optB88-vdW//rev-vdW-DF2 run on reaction Ti(CH3)2Cp2(g) + 2 SiH3CH3(g) → TiSi2(s) + 14/3 CH3CCH(g) + 14/3 H2(g) (remark: this method missed its lab check, putting depositions too far uphill) finished: electronic reaction energy = 8.80 eV, reaction free energy with each gas at 1 bar (200 °C) = 3.74 eV, reaction free energy with each gas at 1 bar (300 °C) = 2.83 eV, reaction free energy with each gas at 1 bar (400 °C) = 1.91 eV